At the LC-ωPBE-D3(BJ)/SMD//B3LYP-D4 level, the solution-phase reaction HF + Si(OH)3(CH2F) → CH3F + SiF(OH)3 (solvent: water) (undissociated solutes at 1 mol L⁻¹ in pure water, no explicit solvent molecules) (remark: checked against only a few measurements; the continuum hydrates HF too weakly) shows a Gibbs free energy of reaction at 25 °C of -151.7 kJ mol⁻¹.

According to ωB97M-V/C-PCM//B3LYP-D4, the solution-phase reaction Br2 + Se(GeH3)(GeH2OH) → SeBr(GeH3) + GeH2Br(OH) (solvent: water) (undissociated solutes at 1 mol L⁻¹ in pure water, no explicit solvent molecules) (remark: checked against only a few measurements) has a Gibbs free energy of reaction at 25 °C of -92.6 kJ mol⁻¹.